Calculated properties

Calculations on Zr2N in P42/mnm with DFT-PBEsol yield a bulk modulus of 188 GPa.
With PET-OMAD-S (machine-learned potential), we obtain for YLuTaAsO₈ in I4̄m2 a bulk modulus of 118 GPa.